First-principles data

At the DFT-r2SCAN level, rhombohedral Pb2Zn5S7 in R3m, rhombohedral shows a volume of 22.9 Å³/atom.
At the DFT-r2SCAN level, tetragonal PbCrS2 in P4/nmm, tetragonal shows a volume of 22.8 Å³/atom.